Simulation summary

| formula | space group | system | functional | remark | critical defect concentration for a 10% drop in κL at 300 K [cm^-3] | critical defect concentration for a 50% drop in κL at 300 K [cm^-3] |
|---|---|---|---|---|---|---|
| zinc-blende carborundum | - | interstitial iron atom (Fe(i)), neutral, 2 unpaired electrons | HSE06 (partly with r2SCAN force constants) + T-matrix and Boltzmann transport | the same calculation in r2SCAN missed its lab check; leaves out scattering by the defect's spin or reorientation; may not be converged in the phonon mesh; from a small supercell, whose images affect the defect strongly | 1.9e+18 | 4.1e+19 |
| zinc-blende indium monophosphide | F-43m, #216 | beryllium-on-indium substitution (BeIn), charge -1, no free-carrier scattering | PBEsol (partly with r2SCAN force constants) + T-matrix and Boltzmann transport | the same calculation in r2SCAN missed its lab check on dopants that give free carriers; the defect's scattering is probably a little low | 7e+18 | 9.9e+19 |
| wurtzite aluminium nitride | - | iron-on-aluminum substitution (FeAl), charge -1, 4 unpaired electrons, no free-carrier scattering, averaged over directions | HSE06 (partly with r2SCAN force constants) + T-matrix and Boltzmann transport | the same calculation in r2SCAN missed its lab check on dopants that give free carriers; the defect's scattering is probably a little low; leaves out scattering by the defect's spin or reorientation | 4.2e+18 | 6.3e+19 |
| IGZO (ZnInGaO4) | R3m, #160 | gold-on-zinc substitution (AuZn), ordered model, charge +1, no free-carrier scattering, averaged over directions | HSE06 (partly with r2SCAN force constants) + T-matrix and Boltzmann transport | the same calculation in r2SCAN missed its lab check on dopants that give free carriers; the defect's scattering is probably a little low; the real, disordered material conducts heat much less well | 1.3e+19 | 3.1e+20 |